DFT results

An In atom (with a share of the trapped electrons; neighbours O at 2.17, 2.21, 2.23, 2.34 and 2.37 Å; nearest metal Ga at 3.08 Å; 1.86 Å from the defect) at an O vacancy (charge 0; the missing O was bonded to 2 In and 1 Ga; nearest metals Ga at 1.5 Å, In at 1.9 Å, In at 2.4 Å, In at 3.2 Å and Ga at 3.3 Å) in amorphous In-Ga oxide (In:Ga = 2:1) was studied in r2SCAN meta-GGA (remark: such values missed their lab check, which had only other elements; a learned potential made the glass), where its ¹¹⁵In nuclear quadrupole coupling constant (C_Q) equals 108 MHz and its electric field gradient asymmetry parameter equals 0.36. Within r2SCAN meta-GGA, an In atom (bonded to 6 O at 2.14 to 2.29 Å) in amorphous In-Zn-O with In:Zn = 5:1 (pristine structure from quench run 7) (remark: such values missed their lab check, which had only other elements; a learned potential made the glass) is found to have a ¹¹⁵In nuclear quadrupole coupling constant (C_Q) of 152 MHz and an electric field gradient asymmetry parameter of 0.81. An In atom (bonded to 6 O; 3.47 Å from the defect) at interstitial H (charge -1; as H on metal; nearest metals In at 1.8 Å, Ga at 2.4 Å, Ga at 2.9 Å, In at 2.9 Å and Zn at 3.0 Å) in amorphous mixed oxide of indium, gallium and zinc in the atomic proportions 3:2:1 was studied in r2SCAN meta-GGA (remark: such values missed their lab check, which had only other elements; a learned potential made the glass; usually not the lowest form at this charge), where its ¹¹⁵In nuclear quadrupole coupling constant (C_Q) equals -160 MHz and its electric field gradient asymmetry parameter equals 0.44.